Calculated properties

HSE06 predicts that amorphous Si79La15Mg6 oxide (remark: a learned potential made the glass) has a theoretical bandgap with tail states of 5.79 eV. HSE06 predicts that amorphous silicon aluminum lanthanum oxynitride (Al/(Si+Al+La) = 0.2, La/(Si+Al+La) = 0.12, N/(N+O) = 0.22) (remark: a learned potential made the glass) has a theoretical bandgap with tail states of 4.52 eV. HSE06 predicts that amorphous Si90Ti10 oxide (remark: a learned potential made the glass) has a theoretical bandgap with tail states of 5.55 eV. HSE06 gives amorphous silicon aluminum lanthanum tantalum oxynitride (Al/(Si+Al+La+Ta) = 0.3, La/(Si+Al+La+Ta) = 0.19, Ta/(Si+Al+La+Ta) = 0.12, N/(N+O) = 0.2) (remark: a learned potential made the glass) a theoretical bandgap with tail states of 4.41 eV. HSE06 gives amorphous silicon oxynitride (N/(N+O) = 0.17) (remark: a learned potential made the glass) a theoretical bandgap with tail states of 5.22 eV. HSE06 predicts that a-Si₀.₇₁Al₀.₂₁Y₀.₀₈O₁.₈₆ (remark: a learned potential made the glass) has a theoretical bandgap with tail states of 5.86 eV. r2SCAN gives amorphous aluminum silicon oxynitride (Si/(Al+Si) = 0.44, N/(N+O) = 0.34) (remark: a learned potential made the glass) a theoretical bandgap with tail states of 3.39 eV. HSE06 predicts that amorphous Si52Al30Y18 oxynitride with 22% N (remark: a learned potential made the glass) has a theoretical bandgap with tail states of 4.86 eV. HSE06 gives a-Al₀.₅₅Y₀.₃₆Si₀.₀₉O₁.₅₅ (remark: a learned potential made the glass) a theoretical bandgap with tail states of 5.33 eV.